formula	space group	case	functional	bulk modulus [GPa]	experiment
ordered Mo0.5W0.5TiSiGe3	No. 5	-	PET-OMAD-S (machine-learned potential)	152	-
CaLaAgGa	No. 216	-	PBEsol	53	-
Ra2Ba3SrSe6	Cm	-	PET-MAD-S 1.6 (machine-learned potential)	37	-
NaAgZnSnS4	No. 82	-	PET-OMat-S (machine-learned potential)	44	-
Ga2SeS4	No. 12	-	HSE06+D3(BJ)	27	-
ordered Hg0.4Cd0.6S0.2Se0.8	No. 44	-	r²SCAN	52	-
HfZrAuAg	No. 99	-	PET-MAD-S 1.6 (machine-learned potential)	116	-
dreyerite (bismuth orthovanadate)	-	-	PBEsol	122	BiVO4 (C2/c): bulk modulus = 150 GPa
ordered Cd0.5Hg0.25Zn0.25S	No. 38	-	Stillinger-Weber (force field)	66	-
IrRhPt4Al4	No. 12	-	PBEsol	196	-
CdGaSn2	No. 123	-	PBEsol	56	-
Ga3AlNSbAs2	No. 6	-	PET-MAD-S 1.6 (machine-learned potential)	74	-
rocksaline MgMoN2	-	at a pressure of 3 GPa	r²SCAN	279	-
A15 Nb3Te	-	-	PET-OMAD-S (machine-learned potential)	173	-
Ga3In2As4Sb	Cm	-	PET-MAD-S 1.6 (machine-learned potential)	56	-
Sn3S2SeTe3	No. 146	-	r2SCAN+rVV10	29	-